First-principles data

With GGA-PBE, we obtain for NbTiRu2O8 in P2/m a mean atomic volume of 11.1 Å^3/atom.

Calculations on VPt2Si3 in Pmc21 with PET-OMAD-S (machine-learned potential) (remark: without LO-TO splitting) yield a highest phonon wavenumber at q = 0 (without LO–TO splitting) of 420 1/cm.

Calculations on Lu1 Nb1 Se4 in P-6m2, #187 with PBE+D3(BJ) yield a mean atomic volume of 23.3 Å^3/atom.

With DFT-LDA, we obtain for Ag7 In3 in P3m1, #156 (biaxially strained by -0.75% in the (0001) plane) a DOS near E_F (about ±0.2 eV) of 0.311 states/eV per atom and an average in-plane stress (σ_xx + σ_yy)/2 (tensile > 0) of -1.457 GPa.

Calculations on Ni9Sn2Sb in I4/mmm (-1.5% uniaxial strain along [100]) with SevenNet-l3i5 (machine-learned potential) yield a total energy per atom referenced to zero strain of 0.919 meV atom⁻¹ and a stress along the uniaxial loading direction (positive for tension) of -1.490 GPa.

With MACE-MPA-0 (machine-learned potential), we obtain for Al1 In1 Se3 in R3c, #161 a VRH shear modulus G of 21.22 GPa, a Young's modulus E in the Hill approximation of 57.09 GPa, an elastic stiffness constant C11 of 99.11 GPa, an elastic stiffness constant C12 of 55.87 GPa, an elastic stiffness constant C13 of 37.50 GPa and an elastic stiffness constant C33 of 95.02 GPa.

Calculations on Cl1 Na1 in P6_3/mmc, #194 (initial structure: P-62m) with GGA-PBE yield a ρ_calc of 2.064 g/cm3, an average nearest-neighbor distance of 2.871 angstrom, an a-axis lattice constant of 3.918 angstrom, a c-axis lattice parameter of 7.076 angstrom and a shortest interatomic distance involving Na of 2.871 angstrom. In experiments on Cl1 Na1 (rock salt, Fm-3m), the density is 2.2 g/cm³ (290 K).

Calculations on F7 Li1 V2 in C2/c, #15 with r²SCAN yield a magnetic moment per atom of 0.40 μB per atom.

Calculations on Si2 W1 Zr1 in Pmmm, #47 with GGA-PBEsol yield a Fermi-surface average of v_F of 5.438 10⁵ m/s.

Calculations on TaZrCN in P4/mmm with GGA-PBEsol yield a mean atomic volume of 11.4 Å^3/atom.

Calculations on S6 W2 Zr1 in P3m1, #156 (biaxially strained by -1% in the (0001) plane) with PBE+D3(BJ) yield a strain perpendicular to the (0001) plane of 0.370 %.

With SevenNet-l3i5+D3(BJ) (machine-learned potential), we obtain for In3GaAl2Sb6 in Cm a VRH shear modulus G of 14.12 GPa, a Young's modulus E in the Hill approximation of 38.30 GPa, a Poisson's ratio from the Hill-averaged bulk and shear moduli of 0.356, a Vickers hardness (empirical model) of 2.132 GPa, an isotropic aggregate V_P of 3.478 km/s and a speed of sound (shear waves, polycrystal) of 1.645 km/s.